First-principles data

According to r2SCAN+rVV10, the (0001) face of silicon sesquitelluride (Si<sub>2</sub>Te<sub>3</sub>) [P-31m, #162] has a work function of 4.72 eV. At the DFT (r2SCAN) level, the (0001) face of SrNi<sub>2</sub>Ge (strontium nickel germanide) [P6<sub>3</sub>/mmc, #194] (no spin) shows a work function of 2.38 eV. According to DFT (r2SCAN), intermetallic LiMg<sub>8</sub>Au<sub>6</sub>(10-11) [R-3, #148] has a work function of 3.49 eV. At the DFT (r2SCAN) level, the (110) surface of half-Heusler MgNiSb [F-43m] (no spin) shows a work function of 4.26 eV. At the DFT (PBEsol) level, the (211) face of Sc<sub>2</sub>AgSi<sub>2</sub> (scandium silver silicide) [P4/mbm, #127] shows a work function of 4.00 eV. According to DFT (r2SCAN), the (110) surface of BaCu2Sb2 [P4/nmm] has a work function of 3.61 eV. According to DFT (r2SCAN), intermetallic Ag<sub>6</sub>Au<sub>7</sub>(01-18) [R-3m, #166] has a work function of 4.60 eV. At the DFT (r2SCAN) level, anti-NiAs-type niobium(III) nitride(20-23) shows a work function of 3.48 eV. In experiments on NbN (phase not stated), the work function is 3.92 eV. At the DFT (r2SCAN) level, the (114) surface of YMg2Pd5 [I4/mmm] shows a work function of 4.08 eV. According to DFT (r2SCAN), the (100) face of Nb<sub>2</sub>MoB<sub>2</sub> (niobium molybdenum boride) [P4/mbm, #127] has a work function of 4.01 eV. At the DFT (r2SCAN) level, the (331) surface of Sc2RuIr [Fm-3m] shows a work function of 3.78 eV. At the DFT (PBEsol) level, the (105) surface of CaY2O2 [I4/mmm] shows a work function of 2.98 eV. At the DFT (r2SCAN) level, the (111) face of yttrium hexaboride (YB<sub>6</sub>) [Pm-3m, #221] shows a work function of 4.17 eV. Measurements on YB6 (Pm-3m) find a work function of 2.22 eV (Richardson work function, thermionic emission). According to DFT (r2SCAN), the (111) surface of SmCuSb2 [P4/nmm] has a work function of 4.06 eV. According to DFT (r2SCAN), the (001) face of Ti<sub>5</sub>VC<sub>3</sub> (titanium vanadium carbide) [C2/m, #12] has a work function of 4.20 eV. At the DFT (r2SCAN) level, the (211) face of Ca<sub>2</sub>SnGe<sub>2</sub> (calcium tin germanide) [P4/mbm, #127] shows a work function of 3.66 eV.